Computed values

[DFT-r2SCAN] Fe₂GaB₂ (Cmmm, no. 65): density = 7.38 g/cc, E_compound − E_competing phases = 74 meV/atom, cohesive energy = 5.05 eV per atom, electronic DOS g(EF) = 0.16 per eV per atom
[DFT-r2SCAN] orthorhombic PdS₂: density = 4.71 g/cc, E_compound − E_competing phases = -33 meV/atom, cohesive energy = 3.68 eV per atom [measured: density = 4.75 g/cm³]
[DFT-r2SCAN] Nb₂WSi₂ (P4/mbm, no. 127): density = 9.26 g/cc, E_compound − E_competing phases = 27 meV/atom, cohesive energy = 6.56 eV per atom, electronic DOS g(EF) = 0.51 per eV per atom
[r2SCAN+rVV10] CdSiTe₃ (I4̄2d, no. 122): density = 5.19 g/cc, E_compound − E_competing phases = 24 meV/atom, cohesive energy = 2.94 eV per atom
[DFT-r2SCAN] Hf5In2B8 (Immm): density = 10.44 g/cc, E_compound − E_competing phases = 89 meV/atom, cohesive energy = 6.56 eV per atom, electronic DOS g(EF) = 0.24 per eV per atom
[DFT-r2SCAN] Eu4ZrN4 (C2/m): density = 8.06 g/cc, E_compound − E_competing phases = 43 meV/atom, cohesive energy = 5.05 eV per atom, electronic DOS g(EF) = 0.93 per eV per atom
[DFT-r2SCAN] YBi₂Cu₃O₃Se₃ (Pmmn, no. 59): density = 8.02 g/cc, E_compound − E_competing phases = 55 meV/atom, cohesive energy = 4.25 eV per atom
[r2SCAN+rVV10] wurtzite InSb: density = 5.65 g/cc, E_compound − E_competing phases = 11 meV/atom, cohesive energy = 2.90 eV per atom [measured: InSb (F-43m): cohesive energy = 523 kJ/mol (enthalpy of atomization); InSb (zincblende, F-43m): density = 5.7751 g/cm³ (300 K)]
[DFT-r2SCAN] ZrVZn₄ (F4̄3m, no. 216): density = 7.30 g/cc, E_compound − E_competing phases = -12 meV/atom, cohesive energy = 2.97 eV per atom, electronic DOS g(EF) = 0.36 per eV per atom
[r2SCAN+U] FeAl₇Mo₈O₂₄ (Pm, no. 6): density = 4.81 g/cc, E_compound − E_competing phases = 91 meV/atom
[DFT-r2SCAN] Bi2MoO6 (Pca21): density = 8.07 g/cc, E_compound − E_competing phases = -19 meV/atom, cohesive energy = 4.77 eV per atom [measured: density = 8.26 g/cm³ (γ, observed density)]
[r2SCAN+rVV10] Yb(OH)Cl (P6₃mc, no. 186): density = 6.06 g/cc, E_compound − E_competing phases = 76 meV/atom, cohesive energy = 4.50 eV per atom
[vdW-DF3-opt2] ScGeTe₃ (R3̄, no. 148): density = 5.46 g/cc, E_compound − E_competing phases = 22 meV/atom
[r2SCAN+rVV10] La₄Mg₃MnBi₄ (P4̄2m, no. 111): density = 7.30 g/cc, E_compound − E_competing phases = 247 meV/atom, cohesive energy = 3.62 eV per atom, electronic DOS g(EF) = 0.38 per eV per atom
[DFT-r2SCAN] KCo₂Al₉ (P6/mmm, no. 191): density = 3.16 g/cc, E_compound − E_competing phases = -32 meV/atom, cohesive energy = 3.84 eV per atom, electronic DOS g(EF) = 0.26 per eV per atom
[r2SCAN+rVV10] AlIrI₂Br₄ (C2/c, no. 15): density = 5.66 g/cc, E_compound − E_competing phases = 8 meV/atom, cohesive energy = 3.27 eV per atom
[DFT-r2SCAN] Sr3P2H4 (P21/m): density = 3.05 g/cc, E_compound − E_competing phases = 43 meV/atom, cohesive energy = 3.17 eV per atom
[DFT-r2SCAN] CaAs₂O₆ (C2/c, no. 15): density = 3.50 g/cc, E_compound − E_competing phases = 77 meV/atom, cohesive energy = 4.62 eV per atom
[r2SCAN+U] K₃MoO₅ (C2/c, no. 15): density = 2.99 g/cc, E_compound − E_competing phases = 92 meV/atom
[DFT-r2SCAN] IrV₃O₉ (P6̄c2, no. 188): density = 3.60 g/cc, E_compound − E_competing phases = 26 meV/atom, cohesive energy = 5.73 eV per atom
[DFT-r2SCAN] Rb₆Cu₃Mn₂TaSe₄S₈ (Fddd, no. 70): density = 3.84 g/cc, E_compound − E_competing phases = 40 meV/atom, cohesive energy = 3.71 eV per atom
[DFT-r2SCAN] HfIr₅Ga₂ (P4/mmm, no. 123): density = 18.21 g/cc, E_compound − E_competing phases = -3 meV/atom, cohesive energy = 6.61 eV per atom, electronic DOS g(EF) = 0.29 per eV per atom
[r2SCANh] Sr16Ca7AlTaW7O48 (P1): density = 6.05 g/cc, E_compound − E_competing phases = 23 meV/atom
[DFT-r2SCAN] CoSi₄ (P3₁21, no. 152): density = 4.17 g/cc, E_compound − E_competing phases = 167 meV/atom, cohesive energy = 4.75 eV per atom, electronic DOS g(EF) = 0.29 per eV per atom
[DFT-r2SCAN] ScFeB2 (Pnma): density = 4.99 g/cc, E_compound − E_competing phases = 89 meV/atom, cohesive energy = 5.86 eV per atom, electronic DOS g(EF) = 0.18 per eV per atom
[DFT-r2SCAN] Nb7Mo2C8 (C2/m): density = 7.86 g/cc, E_compound − E_competing phases = 50 meV/atom, cohesive energy = 7.41 eV per atom, electronic DOS g(EF) = 0.40 per eV per atom
[DFT-r2SCAN] Ca₄Y₇Bi₄NbS₈ (P3m1, no. 156): density = 5.53 g/cc, E_compound − E_competing phases = 156 meV/atom, cohesive energy = 4.92 eV per atom, electronic DOS g(EF) = 0.28 per eV per atom
[DFT-r2SCAN] BaGd₇Sc₈O₁₅F (Cm, no. 8): density = 5.36 g/cc, E_compound − E_competing phases = 152 meV/atom, cohesive energy = 6.34 eV per atom
[r2SCAN+rVV10] PbFCl-type PbIF: density = 7.43 g/cc, E_compound − E_competing phases = -15 meV/atom, cohesive energy = 3.50 eV per atom
[DFT-r2SCAN] ZrTaRu2 (P4/mmm): density = 11.98 g/cc, cohesive energy = 7.08 eV per atom, electronic DOS g(EF) = 0.757 per eV per atom
[HSEsol] Sn₁₆OTe₁₅ (Im3̄m, no. 229): density = 6.68 g/cc, E_compound − E_competing phases = 99 meV/atom
[r2SCAN+U] MnAl2O4 spinel (Fd-3m): density = 4.15 g/cc, E_compound − E_competing phases = -35 meV/atom [measured: density = 4.03 g/cm³ (galaxite, given as specific gravity)]